DFT results

Compound & Space group & System & Functional & Remark & Result \\
\hline
theta-Al2O3 & - & substitutional C on the O site, site 4i at 0.5 0 0.76 & r2SCAN with HSE06 band edges & further charges may be stable & ε(-/0) − E_v 3.85 eV; E_c − ε(-/0) 2.71 eV; ε(2-/-) − E_v 5.91 eV; E_c − ε(2-/-) 0.66 eV \\
wurtzite CdSe(10-10) slab & - & CdSe termination above CdSe & r2SCAN+rVV10 & - & γ_surf 0.43 J/m² \\
Ru2HfSi & #225 & substitutional Ga on the Si site & HSE06 & - & ε(-/0) − E_v 0.00 eV; E_c − ε(-/0) 0.84 eV \\
CuTi2O2(PO4)2(10-1) slab & #14 & TiO2 termination above O & r2SCAN & - & γ_surf 1.08 J/m² \\
Ca2RhPtZn(010) slab & #44 & Ca termination above RhPtZn & r2SCAN & - & outward relaxation of surface Ca atoms relative to the slab center -0.16 angstrom \\
ZnO & - & complex of substitutional Cu on the Zn site and substitutional S on the O site & HSE06 & Cu_Zn–S_O can rearrange into a lower defect & complex binding energy (isolated defects minus complex) for Cu_Zn^{•} + S_O^{×} + h⁺ ⇌ (Cu_Zn-S_O)^{••} 0.93 eV; complex binding energy (isolated defects minus complex) for Cu_Zn^{•} + S_O^{×} ⇌ (Cu_Zn-S_O)^{•} 0.54 eV; complex binding energy (isolated defects minus complex) for Cu_Zn^{×} + S_O^{×} ⇌ (Cu_Zn-S_O)^{×} 0.23 eV \\
Mg3CdTe4 & P-43m & Te on Cd's site & HSE06 & further charges may be stable & ε(+/2+) − E_v 0.44 eV; E_c − ε(+/2+) 2.32 eV; ε(0/+) − E_v 0.77 eV; E_c − ε(0/+) 1.99 eV; ε(2-/0) − E_v 2.00 eV; E_c − ε(2-/0) 0.76 eV \\
fergusonite YNbO4 & C2/c & interstitial Y & r2SCAN with HSE06 band edges & further charges may be stable & ZPL energy for hole capture by the +2 charge state 3.39 eV; relaxation energy for hole capture in charge state +2 0.50 eV; mean phonon energy E_ph for capture of a hole by the +2 charge state 66 meV; HR factor S, lower limit (h⁺ capture, charge state +2) 7.5; classical activation barrier to radiationless hole capture at a centre of charge +2 4.24 eV; PL peak position for radiative hole capture by the +2 charge state 2.90 eV \\